Computed values

Formula	Symmetry	System	Method	Result
TiCoCuAl	Pmmm, #47	constrained to the TiCoPtAl lattice	LAK	density of states within about 0.2 eV of the Fermi energy 0.691 states/eV per atom; mean Fermi velocity ⟨v_F⟩ 3.291 10⁵ m/s; spin polarization near E_F 7.09 %; max. atomic spin moment m_s 1.742 μ_B
VPtNi	Imm2, #44	uniaxially strained by +2% along [100]	SCAN	density of states within about 0.2 eV of the Fermi energy 0.754 states/eV per atom; mean Fermi velocity ⟨v_F⟩ 3.551 10⁵ m/s
Ag₃Au₃Sn₂	R3̄m, #166	-	AM05	density of states within about 0.2 eV of the Fermi energy 0.244 states/eV per atom
CuSn2ZnO4	P4mm	at 8 GPa	r2SCAN	density of states within about 0.2 eV of the Fermi energy 0.200 states/eV per atom